First-principles data

Within HSE06, double perovskite InCs2SbCl6 is found to have a calculated band gap of 0.74 eV.
Within r2SCAN, CrAsS [Pmn21] is found to have a calculated band gap of 0.44 eV.